one-shot HSE06 on r2SCAN+rVV10 orbitals and geometries gives an m-Hf0.5Zr0.5O2 (001) slab in vacuum (P21/c, 6 cation layers) (Hf and Zr in alternate planes, 2×1 cell, bare, doped with 2 Sm for Hf and 1 O vacancy per 53 Å² cell, dopants in the second cation layer at the face with the lower vacuum level before doping) (remark: not checked against measurements; the k-mesh can miss a band edge; 4f levels left out) an ionisation energy (face with the higher vacuum level before doping) of 8.89 eV, an ionisation energy (face with the lower vacuum level before doping) of 7.72 eV, an electron affinity (face with the higher vacuum level before doping) of 4.00 eV, an electron affinity (face with the lower vacuum level before doping) of 2.83 eV and a theoretical band gap (counting any surface states) of 4.9 eV. r2SCAN+rVV10 predicts that an m-Hf0.5Zr0.5O2 (001) slab in vacuum (P21/c, 6 cation layers) (planes alternating Hf and Zr, 2×1 in-plane supercell, unpassivated, 2 Dy substituting Hf plus 1 O vacancy per 53 Å² surface cell, dopants mid-film) (remark: not checked against measurements; the k-mesh can miss a band edge; 4f levels left out) has an ionisation energy (face with the higher vacuum level before doping) of 7.20 eV, an ionisation energy (face with the lower vacuum level before doping) of 7.36 eV, an electron affinity (face with the higher vacuum level before doping) of 3.93 eV, an electron affinity (face with the lower vacuum level before doping) of 4.08 eV and a theoretical band gap (counting any surface states) of 3.3 eV. r2SCAN+rVV10 gives a free-standing (101) film of 8 cation layers cut from polar orthorhombic (Pca21) ZrO2 (polar axis c, with 1 × (O added as a peroxide) on each face per 37 Å² cell) (remark: not checked against measurements; it may have no barrier to the lower form; only metastable; the k-mesh can miss a band edge) an ionisation energy (polarization's positive face) of 3.93 eV, an ionisation energy (polarization's negative face) of 6.81 eV, an electron affinity (polarization's positive face) of 2.30 eV, an electron affinity (polarization's negative face) of 5.17 eV and a theoretical band gap (counting any surface states) of 1.6 eV. one-shot HSE06 on r2SCAN+rVV10 orbitals and geometries predicts that a free-standing (111) film of 6 cation layers cut from monoclinic (P21/c) HfO2 (bare, doped with 1 Al for Hf and 1 interstitial H per 49 Å² cell, dopants in the second cation layer) (remark: not checked against measurements; the k-mesh can miss a band edge) has an ionisation energy (face near the dopants) of 7.91 eV, an ionisation energy (far face) of 7.93 eV, an electron affinity (face near the dopants) of 2.09 eV, an electron affinity (far face) of 2.10 eV and a theoretical band gap (counting any surface states) of 5.8 eV. one-shot HSE06 on r2SCAN+rVV10 orbitals and geometries predicts that a freestanding corundum-type Al2O3 (α phase, R-3c) nanosheet with (01-12) faces and a thickness of 8 cation layers (planes indexed in a 4.8 Å × 4.8 Å × 13.0 Å cell, 3 O → 2 N exchanges at a coverage of 1 per 24 Å² cell on each face) (remark: not checked against measurements; the k-mesh can miss a band edge) has an ionisation energy (mean of both faces) of 6.80 eV, an electron affinity (mean of both faces) of 2.73 eV and a theoretical band gap (counting any surface states) of 4.1 eV. one-shot HSE06 on r2SCAN+rVV10 orbitals and geometries predicts that an m-Hf0.5Zr0.5O2 (111) slab in vacuum (P21/c, 6 cation layers) (Hf/Zr planar ordering, bare, 2 La_Hf and 1 V_O per 49 Å² cell, dopants in the central layers) (remark: not checked against measurements; the k-mesh can miss a band edge) has an ionisation energy (face with the higher vacuum level) of 7.90 eV, an ionisation energy (face with the lower vacuum level) of 7.37 eV, an electron affinity (face with the higher vacuum level) of 2.98 eV, an electron affinity (face with the lower vacuum level) of 2.44 eV and a theoretical band gap (counting any surface states) of 4.9 eV. one-shot HSE06 on r2SCAN+rVV10 orbitals and geometries gives a free-standing (111) slab of polar orthorhombic (Pca21) Hf0.5Zr0.5O2 with 6 cation layers (polar axis c, Hf and Zr in alternate planes, with 1 × (OH⁻ added on the positive face and H⁺ added on the negative face), doped with 2 N for O and 1 O vacancy per 45 Å² cell, dopants in the middle layers) (remark: not checked against measurements; sensitive to the arrangement of H; the k-mesh can miss a band edge) an ionisation energy (polarization's positive face) of 7.35 eV, an ionisation energy (polarization's negative face) of 6.60 eV, an electron affinity (polarization's positive face) of 2.20 eV, an electron affinity (polarization's negative face) of 1.46 eV and a theoretical band gap (counting any surface states) of 5.2 eV. r2SCAN+rVV10 gives an m-ZrO2 (001) slab in vacuum (P21/c, 6 cation layers) (p(2×1), clean surfaces, 1 La on Zr sites plus 1 H interstitial per 54 Å², dopants in the top cation layer) (remark: not checked against measurements; the k-mesh can miss a band edge) an ionisation energy (face near the dopants) of 7.03 eV, an ionisation energy (far face) of 8.09 eV, an electron affinity (face near the dopants) of 2.76 eV, an electron affinity (far face) of 3.82 eV and a theoretical band gap (counting any surface states) of 4.3 eV. r2SCAN+rVV10 predicts that a free-standing (100) slab of polar orthorhombic (Pca21) ZrO2 with 6 cation layers (1×2 surface cell, polar axis c, bare, 2 Sc on the Zr sublattice and 1 O vacancy per 51 Å² cell, defects in the middle layers) (remark: not checked against measurements; the k-mesh can miss a band edge) has an ionisation energy (face with the higher vacuum level) of 7.59 eV, an ionisation energy (face with the lower vacuum level) of 7.39 eV, an electron affinity (face with the higher vacuum level) of 3.75 eV, an electron affinity (face with the lower vacuum level) of 3.55 eV and a theoretical band gap (counting any surface states) of 3.8 eV. r2SCAN+rVV10 predicts that a free-standing (100) slab of polar orthorhombic (Pca21) ZrO2 with 6 cation layers (1×2 surface cell, polar axis c, bare, 1 Zn on the Zr sublattice and 1 O vacancy per 51 Å² cell, defects in the middle layers) (remark: not checked against measurements; the doped film is only metastable; the k-mesh can miss a band edge) has an ionisation energy (face with the higher vacuum level) of 7.58 eV, an ionisation energy (face with the lower vacuum level) of 7.41 eV, an electron affinity (face with the higher vacuum level) of 3.73 eV, an electron affinity (face with the lower vacuum level) of 3.55 eV and a theoretical band gap (counting any surface states) of 3.9 eV. one-shot HSE06 on r2SCAN+rVV10 orbitals and geometries predicts that an unsupported 8-cation-layer HfO2 (112) slab cleaved from the tetragonal P42/nmc phase (planes indexed in a 3.6 Å × 3.6 Å × 5.2 Å cell, peroxide-type O adatom coverage of 1 per 36 Å² cell on each face) (remark: not checked against measurements; the k-mesh can miss a band edge) has an ionisation energy (mean of both faces) of 7.72 eV, an electron affinity (mean of both faces) of 2.10 eV and a theoretical band gap (counting any surface states) of 5.6 eV. r2SCAN+rVV10 gives a free-standing (001) slab of polar orthorhombic (Pca21) ZrO2 with 6 cation layers (c polar, 53 Å² 1×2 cell, 2 × (OH⁻ on the P+ surface, H⁺ on the P− surface), 2 Lu replacing Zr in the outermost cation layer at P+, 1 oxygen vacancy per cell) (remark: not checked against measurements; sensitive to the arrangement of H; the k-mesh can miss a band edge; 4f levels left out) an ionisation energy (polarization's positive face) of 6.95 eV, an ionisation energy (polarization's negative face) of 5.45 eV, an electron affinity (polarization's positive face) of 3.19 eV, an electron affinity (polarization's negative face) of 1.69 eV and a theoretical band gap (counting any surface states) of 3.8 eV. one-shot HSE06 on r2SCAN+rVV10 orbitals and geometries predicts that a substrate-free (0001) slab of 4 cation planes cut from hexagonal La2O3 (space group P-3m1) (Miller-indexed on a 3.9 × 3.9 × 6.1 Å cell, 2×2 surface supercell, 1 × (1 O → 2 F) on each face per 53 Å² cell) (remark: not checked against measurements; it may have no barrier to the lower form; only metastable; the k-mesh can miss a band edge) has an ionisation energy (face with the higher vacuum level) of 6.46 eV, an ionisation energy (face with the lower vacuum level) of 6.39 eV, an electron affinity (face with the higher vacuum level) of 1.32 eV, an electron affinity (face with the lower vacuum level) of 1.25 eV and a theoretical band gap (counting any surface states) of 5.1 eV. one-shot HSE06 on r2SCAN+rVV10 orbitals and geometries predicts that a free-standing β-Ga2O3 (100) slab (C2/m phase) with 6 cation layers (hkl referred to a 12.2×3.0×5.8 Å cell, p(2×1) surface cell, clean surfaces, 2 Zn substituting Ga and 1 O vacancy per 35 Å², dopants at the film centre) (remark: not checked against measurements; the k-mesh can miss a band edge) has an ionisation energy (face with the higher vacuum level) of 8.17 eV, an ionisation energy (face with the lower vacuum level) of 8.06 eV, an electron affinity (face with the higher vacuum level) of 4.39 eV, an electron affinity (face with the lower vacuum level) of 4.28 eV and a theoretical band gap (counting any surface states) of 3.8 eV. r2SCAN+rVV10 predicts that an unsupported 6-cation-layer Hf0.5Zr0.5O2 (101) slab cleaved from the tetragonal P42/nmc phase (orientation referred to a 3.6 × 3.6 × 5.2 Å cell, alternate Hf and Zr planes, clean slab, 1 Zn replacing Hf and 1 O vacancy per 45 Å² lateral cell, dopants in the second cation plane) (remark: not checked against measurements; the doped film is only metastable; the k-mesh can miss a band edge) has an ionisation energy (face near the dopants) of 6.22 eV, an ionisation energy (far face) of 7.15 eV, an electron affinity (face near the dopants) of 1.84 eV, an electron affinity (far face) of 2.77 eV and a theoretical band gap (counting any surface states) of 4.4 eV. r2SCAN+rVV10 predicts that a free-standing rutile (P42/mnm) SnO2(110) slab with 6 cation layers (2x1 cell, bare film, Al-doped at 2 Sn sites with 1 O vacancy, cell area 43 Å², dopants in the 2nd cation layer) (remark: not checked against measurements; the k-mesh can miss a band edge) has an ionisation energy (face near the dopants) of 7.77 eV, an ionisation energy (far face) of 7.71 eV, an electron affinity (face near the dopants) of 6.45 eV, an electron affinity (far face) of 6.39 eV and a theoretical band gap (counting any surface states) of 1.3 eV.